First-principles data

ordered Zr0.5Ti0.5Se2 (#10)
functional: GFN1-xTB (tight binding)
density of states within about 0.4 eV of the Fermi level: 1.212 states/eV per atom

NiAu3 (P4/mmm), neutral Au vacancy (12-fold site), 32-atom cell
functional: PBEsol
remark: doubtful: the average over energy may be far from the value at the Fermi level itself, and can even change the other way
density of states within about 0.4 eV of the Fermi level: 1.044 states/eV per atom

Ga2ZnAuSc4 (#166)
functional: HSE06
density of states within about 0.4 eV of the Fermi level: 0.429 states/eV per atom

NiRu3Sc2 (#166)
functional: PBEsol
density of states within about 0.4 eV of the Fermi level: 0.835 states/eV per atom

NiIrGe2Si2 (#166), Bi-for-Ge substitution, 1 in every 8 substituted
functional: BLYP
density of states within about 0.4 eV of the Fermi level: 0.327 states/eV per atom

Al4W (#1), Bi-for-W substitution (11-fold site), 1 in every 6 substituted
functional: TPSS
density of states within about 0.4 eV of the Fermi level: 0.312 states/eV per atom

Sn3Au2 (#167), Ag-for-Au substitution, 1 in every 12 substituted
functional: HSE06
density of states within about 0.4 eV of the Fermi level: 0.379 states/eV per atom

FePt2Ni (P4/mmm)
functional: PBEsol
density of states within about 0.4 eV of the Fermi level: 0.956 states/eV per atom
spin polarisation near the Fermi level: -51.07 %
largest spin moment on one atom: 3.172 μB

WC-type ZrSe (P-6m2), neutral Se-on-Zr antisite, 54-atom cell
functional: BEEF-vdW
density of states within about 0.4 eV of the Fermi level: 0.296 states/eV per atom

RhMnAs (#186), neutral As antisite on the Mn site, 36 atoms/cell
functional: PBEsol
density of states within about 0.4 eV of the Fermi level: 0.530 states/eV per atom
spin polarisation near the Fermi level: -8.20 %
net spin moment of the cell: 36.81 μB
largest spin moment on one atom: 3.446 μB

Hf5CN4 (#139)
functional: PBEsol
remark: doubtful
density of states within about 0.4 eV of the Fermi level: 0.252 states/eV per atom

Al6CuIrTi (#99), neutral vacancy on the Al sublattice (next to 6 Al, 2 Cu and 2 Ir), 36 atoms/cell
functional: MVS
density of states within about 0.4 eV of the Fermi level: 0.387 states/eV per atom